We ran ωB97X-D3(BJ) on the transition state for the gas-phase ligand-exchange reaction CrO2Cl2 + AlH3 → CrH(O)2Cl + AlH2Cl (singlet PES) and found that its breaking Cr–Cl bond length is 2.17 Å, its Mayer bond order of the breaking Cr–Cl bond is 0.88, its breaking Al–H bond length is 1.60 Å, its Mayer bond order of the breaking Al–H bond is 0.87, its incipient Cr–H bond distance is 2.79 Å and its Mayer's bond order for the nascent chromium-hydrogen bond is 0.08.
When the transition state for the gas-phase ligand-exchange reaction CrO2Cl2 + Al(CH3)3 → CrO2(CH3)Cl + Al(CH3)2Cl (singlet PES) is calculated with ωB97X-D3(BJ), the breaking Cr–Cl bond length is 2.14 Å, the Mayer bond order of the breaking Cr–Cl bond is 1.08, the breaking Al–C bond length is 2.03 Å, the Mayer bond order of the breaking Al–C bond is 0.75, the incipient Cr–C bond distance is 2.64 Å and the Mayer's bond order for the nascent chromium-carbon bond is 0.36.